Within r2SCAN+rVV10, ordered W0.75Mo0.25O2 [P-6m2] is found to have a harmonic average of the effective mass of holes over crystal directions of 0.497 m_e, a VRH shear modulus G of 67.07 GPa, an E_Hill of 169.2 GPa, a C11 of 558.8 GPa and a C12 of 192.6 GPa.
Within mBJ, SnCdSiGeO7 [P1] (remark: doubtful) is found to have a harmonic average of the effective mass of holes over crystal directions of 2.250 m_e.
ZrTiN2I2 [Pmm2] was studied in r2SCAN+rVV10, where its harmonic average of the effective mass of holes over crystal directions equals 0.343 m_e.
Within PBE+D3, ordered Mg0.375Zn0.625S0.5Se0.5 [Pm] (ε_[010] = -0.75%, uniaxial) is found to have a harmonic average of the effective mass of holes over crystal directions of 0.398 m_e.
Sn2RbP3O12 [R-3] (ε_[0001] = +1.6%, uniaxial) was studied in r2SCAN meta-GGA (remark: doubtful), where its harmonic average of the effective mass of holes over crystal directions equals 9.242 m_e.
Within DFT-LDA, Ge7C5 [R3] is found to have a harmonic average of the effective mass of holes over crystal directions of 0.289 m_e.
Within optB88-vdW, Li2GeMoO6 [R-3] is found to have a harmonic average of the effective mass of holes over crystal directions of 1.989 m_e.
ordered AlP0.6As0.4 [I-4m2] was studied in rSCAN, where its harmonic average of the effective mass of holes over crystal directions equals 0.353 m_e.
Cd3In2GeO8 [Cm] (-1% uniaxial strain along [100]) was studied in DFT (PBE), where its harmonic average of the effective mass of holes over crystal directions equals 3.858 m_e.
Within r2SCAN meta-GGA, ordered Sn0.25Ge0.5Si0.25O2 [P3m1] is found to have a harmonic average of the effective mass of holes over crystal directions of 2.696 m_e.
Within DFT (PBEsol), InLa2ScO6 [R3] (remark: doubtful) is found to have a harmonic average of the effective mass of holes over crystal directions of 1.629 m_e.
Within GLLB-SC, AlB2N3 [Cmc21] is found to have a harmonic average of the effective mass of holes over crystal directions of 0.947 m_e.
Within DFT (PBE), HfMg2GeO6 [R3] (remark: doubtful) is found to have a harmonic average of the effective mass of holes over crystal directions of 5.027 m_e.
ordered W0.75Mo0.25Se2 [Pmm2] (ε_[010] = -3%, uniaxial) was studied in GFN1-xTB (tight binding), where its harmonic average of the effective mass of holes over crystal directions equals 0.490 m_e, its energy difference ΔE with respect to the unstrained lattice equals 4.891 meV per atom and its applied uniaxial stress (σ > 0 for tension) equals -3.018 GPa.
Within DFT (PBEsol), ordered In0.25Al0.5Ga0.25P0.75Sb0.25 [P1] (same cell size and shape as InAl2GaAs3Sb) is found to have a harmonic average of the effective mass of holes over crystal directions of 0.155 m_e.
Within vdW-DF, Cs4RhCuC4 [P-3m1] (+4.5% biaxial strain in the (11-20) plane) (remark: doubtful) is found to have a harmonic average of the effective mass of holes over crystal directions of 5.601 m_e.